Computed values

When K2NiF4-type dicalcium silicate (space group I4/mmm) (+3% shear strain between [001] and [100]) is calculated with HSE06, the lowest zone-centre optic mode frequency (negative when imaginary) is 197.2 1/cm.
When CaRh2ZnSi (space group I4mm) (at 5 GPa) is calculated with PBEsol, the lowest zone-centre optic mode frequency (negative when imaginary) is 138.9 1/cm.
When SrB2O4 (strontium metaborate) (space group Cccm) is calculated with PBEsol, the static dielectric constant is 8.0.
When Ta5Fe (space group P4/mmm) (+2.4% biaxial strain in the (100) plane) is calculated with PET-OMat-S (machine-learned potential), the E_strained − E_unstrained is 11.62 meV/atom and the average in-plane stress (tensile positive) is 4.430 GPa.
We ran AM05+U on Cu2CrGaO4 (space group C2/m) and found that its maximum local spin moment is 2.995 μ_B.
When rock-salt InSe (space group Fm-3m) is calculated with PET-MAD-S 1.6 (machine-learned potential) (remark: doubtful: it includes the strain energy of another functional's geometry), the E_f is -0.55 eV/atom. Experimentally, InSe (phase not stated) has a formation enthalpy of -118 kJ/mol (298.15 K).
When InNbO4 (space group F-43m) is calculated with LDA, the calculated energy band gap is 4.35 eV.
When CsNbCl6 (cesium hexachloroniobate(V)) (space group R-3) (at 8 GPa) is calculated with PBEsol, the lowest zone-centre optic mode frequency (negative when imaginary) is 84.95 1/cm.
We ran HSE06 on ThTeF2 (space group Pmmn) (-2.4% uniaxial strain along [001]) (remark: without LO-TO splitting) and found that its maximum zone-center phonon frequency (no LO-TO splitting) is 385 1/cm.
When TiPtGe (space group P-6m2) is calculated with PBEsol+DMFT, the largest lasting magnetic moment of any d shell in the paramagnetic regime is 0.167 μ_B, the maximum short-time (τ = 0) d-shell moment is 1.632 μ_B and the quasiparticle mass renormalization is 1.161.
We ran GW (G₀W₀@PBEsol) on Cu2InGaSe4 (space group I-4) and found that its calculated E_g (direct) is 2.251 eV.
When NdPdGa6 (space group P4/mmm) is calculated with optPBE-vdW, the volume per atom is 19.6 A^3/atom.
When La2P (space group Pnnm) is calculated with HSE12s (remark: without LO-TO splitting), the maximum zone-center phonon frequency (no LO-TO splitting) is 272 1/cm.
When InGa2Al2N5 (space group Imm2) is calculated with PET-MAD-S 1.6 (machine-learned potential), the bulk modulus K is 184 GPa.
When SnSTe (space group R-3m) is calculated with rVV10, the E_f is -0.21 eV/atom.
We ran PBEsol on VMoSi (space group Ima2) (on the lattice of TiMoSi) and found that its near-Fermi-level density of states (DOS, window half-width ≈ 0.2 eV) is 1.028 states/eV per atom, its intraband plasma frequency ω_p (isotropic average) is 3.523 eV and its orientationally averaged ρλ figure of merit is 11.27 10⁻¹⁶ Ω m².
When YScGe2 (space group Amm2) is calculated with r2SCAN, the volume per atom is 21.0 A^3/atom.
We ran LDA on RbKLaYO4 (space group P2/m) and found that its static dielectric constant is 16.1.
We ran r2SCAN on MgCd2S2Se (space group P1) (remark: without LO-TO splitting) and found that its maximum zone-center phonon frequency (no LO-TO splitting) is 296 1/cm.
When Al2Ga4As3Sb3 (space group P3m1) is calculated with PET-OMat-S+D3(BJ) (machine-learned potential), the stiffness matrix element C44 is 28.51 GPa, the Poisson's ratio from the Hill-averaged bulk and shear moduli is 0.267, the H_V (empirical estimate) is 4.878 GPa, the longitudinal acoustic velocity (polycrystalline average) is 4.527 km s⁻¹, the aggregate shear-wave velocity V_S is 2.552 km s⁻¹ and the elastic-constant Debye temperature T_D is 286.2 K.
When Cd2Mg2S3Se (space group Pmm2) is calculated with PBEsol, the volume per atom is 24.4 A^3/atom.
We ran r2SCAN on KZrF5 (space group Immm) (-1% biaxial strain in the (001) plane) and found that its longest Zr bond length in the first coordination shell is 2.073 Å and its lattice strain Δd/d_0 of the (001) planes is 0.070 %.
We ran rev-vdW-DF2 on Rh5Ge3 (space group Cmmm) and found that its near-Fermi-level density of states (DOS, window half-width ≈ 0.2 eV) is 0.416 states/eV per atom.
We ran r2SCAN on BaZnO2 (barium zincate) (space group P3121) and found that its lattice parameter along the a axis is 5.880 Å, its c lattice constant is 6.729 Å, its calculated density is 5.803 g/cm³ and its ⟨d_NN⟩ is 2.105 Å. As measured, it has a = 5.927 Å (hexagonal, distorted low-quartz type).
When Na2HfCl4Br2 (space group I4/m) is calculated with r2SCAN, the E_f is -1.99 eV/atom.
When Ga2AlNAs2 (space group Cm) is calculated with WC, the near-Fermi-level density of states (DOS, window half-width ≈ 0.4 eV) is 0.095 states/eV per atom.
When CaP2O6 (calcium metaphosphate) (space group C2/m) is calculated with LDA, the average electron effective mass is 0.52 m₀.
When SrRhGe3 (space group I4mm) (at 2.5 GPa) is calculated with HSE06, the near-Fermi-level density of states (DOS, window half-width ≈ 0.2 eV) is 0.274 states/eV per atom.
We ran PBEsol on In2GaBAs4 (space group Pmm2) and found that its E_f is -0.02 eV/atom.
When Cu2GaZn3 (space group P-4m2) (on the lattice of Cu2GaAl3) is calculated with PBEsol, the ab-plane electron-phonon resistivity at 300 K is 6.438 uOhm cm, the phonon resistivity ρ_ph parallel to c at T = 300 K is 6.995 uOhm cm, the EPC constant λ is 0.489 and the mean free path of electrons at 300 K is 11.89 nm.
We ran PBEsol on MnTe (manganese telluride) (space group Cmc21) (+1.2% biaxial strain in the (100) plane) and found that its magnetic moment is 0.00 μB per atom.
When LiSmS2 (space group R-3m) (+2.25% shear strain between [0001] and [11-20]) is calculated with PBEsol, the lowest zone-centre optic mode frequency (negative when imaginary) is 148.4 1/cm.